Calculations on fluorine incorporated in place of oxygen in a low-density amorphous InGaZnO4 network (mass density 5.24 g/cm³) (O site, originally CN = 3 with r(O–Ga) = 1.86, 1.88 Å and r(O–Zn) = 2.04 Å) with HSE06 (relaxed in HSE06) (remark: a learned potential made the glass; not checked against measurements; one site in one model) yield a transition level below conduction band (+1/-1) of -0.64 eV.